rev-vdW-DF2 run on Ir(hfac)(CO)2 adsorbed on Ir(211) precovered with 5.5 O per nm², 1.82 nm² cell, hfac: hexafluoroacetylacetonate (remark: this method missed its lab check on clean surfaces; the layer rearranges into a higher form than its reference, and a lower one may exist; an adsorbed state may be short-lived; the search may have missed a lower arrangement of the layer) finished: adsorption energy penalty vs. the clean surface (positive = weaker binding) = 2.49 eV
rev-vdW-DF2 run on adsorbed CoCl₂ on Si-terminated CoSi₂(111) carrying 5.4 pre-adsorbed Co per nm², cell cross-section 1.12 nm^2 (remark: this method missed its lab check on clean surfaces) finished: adsorption energy E_ads (negative = bound) = -3.98 eV, adsorption energy penalty vs. the clean surface (positive = weaker binding) = -0.43 eV
ωB97M-V/SMD//B3LYP-D4 run on the second transition state in the aqueous cleavage of the Sn-N bond of Sn(OH)3-NHSn(OH)3 (a cluster model of the oxidised surface of a nitride of Sn) by HF with H3O⁺, 3 further explicit waters, etchant at 1 mol/L, its parts already together, a path on which the metal first binds the new group; at this point: Sn-N breaks and H transfer finished: Wiberg bond order (WBO) of the tin–nitrogen bond to the leaving group = 0.06, IAO-derived charge of the tin center = 2.00 e, leaving N atom charge (IAO) = -0.97 e
DD-r2SCAN run on corundum (Al₂O₃), oxygen divacancy, net magnetization 1 μB (q = +3), 0 μB (q = +2) (remark: one charge is never the lowest (negative U); a lower electronic state was found; the pair isn't bound at some charges; such values missed their lab check) finished: relaxation energy in charge state +3, from the equilibrium geometry of charge state +2 = 1.46 eV, Huang–Rhys factor in charge state +3, starting from the geometry of charge state +2 = 25, effective phonon energy ħΩ in charge state +3, along the +3/+2 configuration coordinate = 49 meV, relaxation energy in charge state +2, from the equilibrium geometry of charge state +3 = 1.42 eV, Huang–Rhys factor in charge state +2, starting from the geometry of charge state +3 = 23, effective phonon energy ħΩ in charge state +2, along the +3/+2 configuration coordinate = 52 meV
r2SCAN+rVV10 run on Si adatom on bare MgO(100) (remark: not checked against measurements) finished: energy change on adsorbing an isolated atom on the surface (negative if bound) = -2.247 eV
rev-vdW-DF2//r2SCAN+rVV10 run on N₂ on wurtzite ZnO(0001) hydroxylated with 5.6 bridging OH per square nanometre, molecularly adsorbed at 0.92 per nm² (remark: not checked against measurements; the slab has an unscreened polarization field) finished: adsorption energy (negative if bound) = -0.11 eV
rev-vdW-DF2 run on H2 adsorbed on Rh(111) precovered with 7.9 NH per nm², 1.01 nm² cell finished: internal H-H bond length of the adsorbate = 0.76 Å
HSE06 run on Zn substituting for Hf near the a-HfO₂/a-In₃GaZn₂O₈ interface, 1.7 Å from interface 2 into the amorphous HfO₂ layer, 6 O neighbours, Fermi level at the valence-band maximum of amorphous In₃GaZn₂O₈, elemental references hcp Zn and hcp Hf (remark: one site in one model; not converged with the cell's size; a hybrid's energy for a metal is a doubtful reference; not checked against measurements) finished: formation energy of the +2 charge state = 6.30 eV, formation energy of the -2 charge state = 12.33 eV
RPBE ΔSCF on r2SCAN+rVV10 geometries run on clean, distorted cubic TaN(100) surface, surface Ta atom (bonded to 5 N, and to N of the adsorbate; 0.6 Å below the adsorbate-free surface's top heavy atom) beside intact adsorbed NMe3, coverage = 0.65/nm2 (remark: its lab check passed, but had no case like this; the thin slab distorts; the surface is metastable, as it has a lower form; the slab is probably too thin, so it may be 0.4 eV off) finished: Ta 4f7/2 relative binding energy (substrate line set to zero) = -0.13 eV
r²SCAN run on MoN in Pnma, Fe incorporated on the N sublattice, chemical-potential range limited by precipitation of the pure elements or by vacancies forming spontaneously, without other compounds as competing phases (remark: not checked against measurements; the perfect host can distort, which makes this less sure) finished: solution energy of Fe under Mo-rich conditions, relative to bulk Fe = 4.72 eV, solution energy of Fe under N-rich conditions, relative to bulk Fe = 5.75 eV
DD-r2SCAN run on InGaZnO₄ in P2/m, defect pair of Al incorporated on the Ga sublattice and a F interstitial, cation-ordered cell, M = 3 μB at charge +2, M = 2 μB at charge +1 (remark: the same atoms are lower as another defect; from an extrapolated curve; such barriers missed their lab check, and real ones can be far lower) finished: classical barrier for electron capture at charge state +2 (configuration-coordinate diagram) = 0.68 eV, Marcus electron-capture barrier, q = +2 = 0.85 eV, classical thermal barrier for hole capture from the 1D configuration-coordinate model, starting charge state +1 = 0.06 eV, Marcus barrier for valence-band hole capture by the +1 charge state = 0.08 eV
HSE06 ΔSCF on r2SCAN+rVV10 geometries run on a-SiO₂ functionalized with OH at 4.1 groups/nm², C atom (bonded to 3 H and C; one of 4 alike) of intact adsorbed Hf(OEt)4, coverage = 0.34/nm2 (remark: its lab check passed, but had no case like this; one small patch, and a learned potential made the glass; the surface is metastable, as it has a lower form; at best metastable, as a reacted form is lower) finished: C 1s BE (vs. E_vac of the adsorbate-free surface, one-point calibration to experiment) = 290.02 eV
r2SCAN+rVV10 with PBEsol's Born charges and ε∞ run on perovskite-phase SrHfO₃ with Ge occupying 1 of the Hf sites in 8 formula units, single-domain R3̄ phase at 0 K, strain fixed at the stress-free geometry, pseudocubic a ≤ b ≤ c (remark: not checked against measurements; functionals give different space groups) finished: ΔD/(ε_0 ΔE) along c between E = ±1 MV/cm = 31.0, field-induced polarization at 1 MV/cm along the c axis = 2.66 μC/cm², dielectric energy density at an applied field of 1 MV/cm in the c direction = 1.33 J/cm³
RPBE//rev-vdW-DF2 run on AlH3(N(CH3)3) adsorbed on Al-terminated θ-CuAl2(001) precovered with 1.1 iPr-amd per nm², 1.83 nm² cell, iPr-amd: N,N'-diisopropylacetamidinate (remark: the same calculation in rev-vdW-DF2 missed its lab check on clean surfaces; the clean surface's cell may differ in width) finished: adsorption energy penalty vs. the clean surface (positive = weaker binding) = 0.62 eV
HISS run on HfZrO₄ in Pc, Au incorporated on the Hf sublattice, net magnetization 1 μB (q = -2), 0 μB (q = -3) (remark: it has rearranged away from the named sites; this method missed its lab check) finished: triple acceptor level (2−/3−) above E_v = 4.05 eV, triple acceptor level (2−/3−) below E_c = 2.44 eV
LAK on r2SCAN geometries run on a-InGaZnO (In:Ga:Zn = 1:3:6), Ga atom (bonded to 4 O; 3.81 Å from the defect) at an O vacancy (charge +2; the missing O was bonded to 1 Ga and 3 Zn; nearest metals Zn at 2.0 Å, Zn at 2.0 Å, Ga at 2.2 Å, Zn at 2.8 Å and Ga at 3.0 Å) (remark: such values missed their lab check; a learned potential made the glass; includes a lasting rearrangement of the glass) finished: ⁷¹Ga NMR quadrupolar coupling parameter C_Q = 19.3 MHz